Compound  Symmetry  System  Functional  Remark  Direction-averaged hole mass mh (harmonic mean) [m_e]
InF3  Pm-3m  -  PW91  doubtful  3.226
hexagonal MoSSe  P-6m2, #187  ε_[11-20] = -0.5%, uniaxial  GFN1-xTB (tight binding)  doubtful  1.468
Sn2SiGeO8  Immm  +2% biaxial strain in the (001) plane  GGA-PBEsol  -  1.401
orthorhombic B3N2P  Imm2, #44  ε_[100] = +0.8%, uniaxial  mBJ  doubtful  0.446